| crystal | space group | case | functional | remark | result |
|---|---|---|---|---|---|
| O_i in a-InGaZnO4 | - | charge -2, as an oxide ion, with O bonded to Zn at 1.92 Å, Zn at 1.97 Å, Zn at 1.99 Å, Zn at 2.00 Å | r²SCAN | a learned potential made the glass | highest harmonic vibrational frequency of the defect atoms (host fixed) 558 1/cm; q_Bader of that O -1.30 e |
| gaseous SiF2Cl2⁺ | - | doublet, cation of: dichlorodifluorosilane | ωB97X-D3(BJ) | - | distance from central Si to ligand F 1.542 Å; distance from central Si to ligand Cl 2.052 Å; bond angle ∠(Cl–Si–Cl) 82 degrees; θ(Cl–Si–F) 114 degrees; bond angle ∠(F–Si–F) 115 degrees |
| amorphous Al2SiO5 | - | one Ar atom, at one cell's bottleneck, in a ring of 5 Al, 2 Si and 7 O atoms, centred 1.48 Å from the nearest atom of the undisturbed glass, closest contact Ar to O 2.46 Å | rev-vdW-DF2 on r2SCAN+rVV10 geometries | not checked against measurements; a learned potential made the glass; bonds of the glass change; counted from a lower form of the glass | overall diffusion barrier along the optimal minimum-energy path (MEP) through the glass, referenced to the lowest-energy site 1.98 eV |
| isolated neutral Ru–Cd atom pair | - | head-on impact, CM-frame energies, lowest electronic state obtained | scalar-relativistic LDA | not checked against measurements | classical turning point at 1000 eV 0.698 Å; classical turning point at 3000 eV 0.501 Å |
| a-HfO2 with an OH site density of 6.7 sites/nm² | - | dichlorobis(cyclopentadienyl)hafnium adsorbed on a full inhibitor layer of acetylacetone (enol) (bound by Hacac + OH* → C5H7O2* + H2O; 3.3 per nm²), in-plane cell area 1.19 nm² | transition-state theory on optB88-vdW//r2SCAN+rVV10 | not checked against measurements; one patch of a glass that a learned potential made; with estimated vibrations | Arrhenius activation energy for molecular desorption (250 °C) 0.82 eV; log10 k_des (k_des in s⁻¹) for desorption of the intact molecule at 150 °C 7.8; log10 k_des (k_des in s⁻¹) for desorption of the intact molecule at 250 °C 9.7; log10 k_des (k_des in s⁻¹) for desorption of the intact molecule at 350 °C 11.0 |
| gas-phase dissociative ionization e⁻ + Co(EtCp)2 → Co(EtCp)⁺ + EtCp + 2 e⁻ | - | - | r2SCAN-D4//ωB97X-D3(BJ) | not checked against measurements | thermochemical threshold at 0 K 10.49 eV |
| H-loss channel forming MoHCl⁻ in DEA to gaseous MoH2Cl | - | - | CCSD(T)//ωB97X-D3(BJ) | not checked against measurements | thermochemical threshold at 0 K 0.58 eV |
| substrate-free 1L-GaSe with one adsorbed Ni atom | - | - | HSE | the same atoms are lower as another defect; such values missed their lab check | E(1+/0) - E_VBM 1.50 eV; donor ionization energy (1+/0) 1.35 eV; (+1/0) transition level referenced to vacuum -4.81 eV; acceptor ionization energy (0/1−) 2.14 eV; E_CBM - E(0/1−) 0.71 eV; (0/-1) transition level referenced to vacuum -4.17 eV |
| the gas-phase dissociative electron attachment e⁻ + MoF3Cl3 → MoF3Cl2 + Cl⁻ | - | - | PBE0-D3(BJ)//ωB97X-D3(BJ) | not checked against measurements | thermochemical threshold at 0 K -1.90 eV |
| RuAl | Pm-3m | under a constant hydrostatic tension of 2 GPa, in tension along [111], other stresses relaxed, stress and strain counted from the hydrostatic state | r²SCAN | run without spin, though a magnetic state lies lower at the highest stress | lowest phonon frequency at 10% tensile strain (small-supercell wavevectors, translational modes excluded, negative if imaginary) 2.49 THz; lowest phonon frequency at 12.5% tensile strain (small-supercell wavevectors, translational modes excluded, negative if imaginary) 2.15 THz |
| NiAl | Pm-3m, cubic | Br_i migration | r2SCAN+rVV10 on rescaled r2SCAN geometries | not checked against measurements; the small cell strains the interstitial, raising its energy; the small cell strains the saddle, raising its energy | migration barrier for 3D diffusion without ZPE correction 0.38 eV; activation energy for three-dimensional migration including r2SCAN zero-point energy 0.37 eV |
| a-InGaZnO (In:Ga:Zn = 3:1:1) | - | In atom (bonded to 6 O; 3.35 Å from the defect) at interstitial H (charge +1; as a hydroxyl; nearest metals Zn at 2.4 Å, In at 2.6 Å, Ga at 2.7 Å, In at 3.1 Å and In at 3.1 Å) | r²SCAN | not checked against measurements; a learned potential made the glass; without the cell's charged background, about 0.2 eV higher per unit of positive charge; with the core hole its sign may differ | initial-state In 1s core-level shift (CLS) from the mean In binding energy in the defect-free film -0.34 eV; defect-induced initial-state shift in the In 1s binding energy of the same atom 0.18 eV |
| CoAl | Pm-3m, cubic | under uniaxial tension along [111], all other stress components relaxed | r²SCAN | run without spin, though a magnetic state lies lower at the highest stress | transverse strain along [1-10] at 1% tensile strain -0.2 %; transverse strain along [1-10] at 2.5% tensile strain -0.4 %; transverse strain along [1-10] at 5% tensile strain -0.9 %; transverse strain along [1-10] at 7.5% tensile strain -1.3 %; transverse strain along [1-10] at 10% tensile strain -1.8 %; transverse strain along [1-10] at 12.5% tensile strain -2.2 % |
| substrate-free film of 3 cation layers cut parallel to (0001) from a wurtzite-type AlN crystal (P63mc) | - | 2×2 cell, with 1 × (N³⁻ added on the positive face and N³⁻ taken off on the negative face) per 33 Å² cell | r2SCAN+rVV10 | not checked against measurements | percent change in the distance between cation planes 1 and 2 with respect to the bulk (counting from the positively polarized surface) -0.5 %; percent change in the distance between cation planes 2 and 3 with respect to the bulk (counting from the positively polarized surface) -1.4 % |
| indium zinc oxide (amorphous, 2 In per 1 Zn) | - | In atom (neighbours O at 2.05, 2.13, 2.13, 2.13 and 2.20 Å; nearest metal In at 3.24 Å; 4.84 Å from the defect) at an O vacancy (charge +1; the missing O was bonded to 3 In and 1 Zn; nearest metals In at 1.8 Å, In at 2.2 Å, Zn at 2.2 Å, In at 2.8 Å and In at 3.6 Å) | LAK on r2SCAN geometries | a learned potential made the glass; it may ionize in a larger cell; this form is never the stable one in HSE06 | atomic s spin population ρ_s in the PAW sphere 0.003 electrons; p-electron spin moment of the atom within its PAW sphere 0.002 electrons; d-projected spin population within the atomic PAW sphere 0.001 electrons |
| amorphous Si3N4 with 4.3 NH2 and 4.3 NH per 100 Å² of surface | - | MoCl5 adsorbed on a full inhibitor layer of benzenethiol (bound by PhSH + NH2* → C6H5S* + NH3; 3.4 per nm²), in-plane cell area 1.16 nm² | optB88-vdW//r2SCAN+rVV10 | not checked against measurements; one patch of a glass that a learned potential made; the slab has a lower form | molecular adsorption energy (negative if bound) -0.75 eV |
| BN | F-43m, cubic | missing B atom (V_B), charge 0, spin 3/2, about Td symmetry, nucleus: N with 4 B at 1.56 to 1.58 Å, 2.45 Å from the atom with the most spin, mean of 12 alike | HSE | - | atomic p spin population ρ_p (PAW sphere) 0.029 electrons |
| abstraction GeCl4(g) + SiH3(g) → GeCl3(g) + SiH3Cl(g) | - | - | transition-state theory with Eckart tunneling on ωB97M-V//ωB97X-D3(BJ) | - | log10 per-collision reaction probability (HPL, 100 °C) -6.5; log10 per-collision reaction probability (HPL, 200 °C) -5.8; log10 per-collision reaction probability (HPL, 300 °C) -5.3; log10 per-collision reaction probability (HPL, 400 °C) -4.9 |
| CH3NHCHCH2* → CH3NHCCH2* + H* on Co/Si-terminated CoSi(100) | - | - | rev-vdW-DF2 | - | transition-state C–H bond length for the bond being broken 1.53 Å; magnitude of the TS imaginary frequency with the slab atoms held fixed 714 1/cm; net Bader charge of the adsorbate at the transition state -0.39 e; ZPVE correction to the forward barrier height -0.18 eV |
| perovskite phase of SrHfO3 | - | (001) film coherently strained by -2% in plane, P21/m, pseudocubic frame with a ≤ b, monodomain at 0 K and fixed strain | DFT-LDA | not checked against measurements | minimum eigenvalue of the total (electronic + ionic) dielectric tensor 21.6; principal static dielectric constant ε_2 (ε_1 ≤ ε_2 ≤ ε_3) 24.3; static relative permittivity ε_r (maximum principal value) 33.7 |
| layer of atomic H on the W(110) surface | - | H at a coverage of 15.8 × 10¹⁸ atoms m⁻² | r2SCAN+rVV10 on rescaled rev-vdW-DF2 geometries | the same calculation in rev-vdW-DF2 missed its lab check on pure metals | mean adsorption energy per H atom (H taken from gaseous ½ H2, negative if exothermic) -0.73 eV |
| gaseous BMe2(NCO) | - | name: (isocyanato)dimethylborane | CCSD(T)//ωB97X-D3(BJ) | not checked against measurements | VIE 10.55 eV; adiabatic IE 10.08 eV |
| the reaction SiCH3* + H* → CH4* + Si* on Si-terminated NbSi2(10-12) | - | - | optB88-vdW//rev-vdW-DF2 | the same calculation in rev-vdW-DF2 missed its lab check | E_TS − E_IS, with the reactants adsorbed separately as the initial state 2.35 eV |
| amorphous In-Ga-Zn oxide (In:Ga:Zn = 1:1:4) | - | O atom (bonded to 1 Ga and 3 Zn; 3.84 Å from the defect) at an O vacancy (charge +2; the missing O was bonded to 2 In and 2 Zn; nearest metals Zn at 2.4 Å, In at 2.4 Å, In at 2.4 Å, Zn at 2.9 Å and Zn at 3.4 Å) | r²SCAN | not checked against measurements; a learned potential made the glass; without the cell's charged background, about 0.2 eV higher per unit of positive charge; with the core hole its sign may differ | initial-state O 1s core-level shift (CLS) from the mean O binding energy in the defect-free film -0.11 eV; defect-induced initial-state shift in the O 1s binding energy of the same atom -0.12 eV |
| monoclinic HfO2 (P21/c) alloyed with Ti at 3.12% of the metal sites | - | unstressed, disorder represented by a single Hf31TiO64 quasirandom cell | r2SCAN+rVV10 | not checked against measurements | average high-frequency dielectric constant ε_∞ 4.65 |
| gaseous LaCl2I | - | name: dichloroiodolanthanum | ωB97X-D3(BJ) | - | harmonic normal-mode frequency no. 2 of 6 counted from the lowest 48 1/cm; harmonic normal-mode frequency no. 3 of 6 counted from the lowest 62 1/cm; harmonic normal-mode frequency no. 4 of 6 counted from the lowest 199 1/cm; harmonic normal-mode frequency no. 5 of 6 counted from the lowest 333 1/cm; harmonic normal-mode frequency no. 6 of 6 counted from the lowest 347 1/cm |
| zinc-blende BP | - | N substituting for P (N_P), defect conc. 1E20/cm³, charge 0 | PBEsol (partly with r2SCAN force constants) + T-matrix and Boltzmann transport | the same calculation in r2SCAN missed its lab check | ⟨τ_ph-def⁻¹⟩ at 1.5 THz (IFC perturbation only) 0.0024 ns⁻¹; ⟨τ_ph-def⁻¹⟩ at 2 THz (IFC perturbation only) 0.0082 ns⁻¹; ⟨τ_ph-def⁻¹⟩ at 3 THz (IFC perturbation only) 0.054 ns⁻¹; ⟨τ_ph-def⁻¹⟩ at 4 THz (IFC perturbation only) 0.24 ns⁻¹; ⟨τ_ph-def⁻¹⟩ at 6 THz (IFC perturbation only) 2.7 ns⁻¹; ⟨τ_ph-def⁻¹⟩ at 8 THz (IFC perturbation only) 16 ns⁻¹ |
| gaseous CBrI | - | name: bromoiodomethylene | ωB97M-V//ωB97X-D3(BJ) | not checked against measurements | electron affinity at the fixed neutral geometry 1.73 eV; EA_adiab 2.07 eV; vertical detachment energy of the anion 2.33 eV |
| CH3CH2CH3* → CH3CH2CH2* + H* on Al/Sc-terminated Al3Sc(111) | - | - | optB88-vdW//rev-vdW-DF2 | not checked against measurements | ΔE_rxn (species adsorbed separately) 0.12 eV |
| PtI2* ⟶ PtI* + I* at the Si-terminated (011) facet of PtSi (lattice constants b < a < c) | - | - | r2SCAN+rVV10//rev-vdW-DF2 | this method puts whole depositions too far uphill | ΔE_rxn (species adsorbed separately) -0.09 eV |
| CF4 adsorbate on the (0001) surface of α-quartz SiO2 with a geminal silanol coverage of 9.7 per nm² | - | associative (non-dissociative) adsorption at 0.70 nm⁻² | r2SCAN+rVV10 | this method missed its lab check | adsorption energy, negative when adsorption is favourable -0.24 eV |
| isolated neutral Nb–Xe atom pair | - | pair energy minus the sum of the isolated-atom energies, lowest state found | scalar-relativistic ωB97M-V | not checked against measurements | energy relative to the separated atoms at R = 0.8 Å 642.9 eV; energy relative to the separated atoms at R = 0.9 Å 413.8 eV; energy relative to the separated atoms at R = 1 Å 276.3 eV; energy relative to the separated atoms at R = 1.1 Å 188.0 eV; energy relative to the separated atoms at R = 1.2 Å 129.5 eV; energy relative to the separated atoms at R = 1.3 Å 90.37 eV |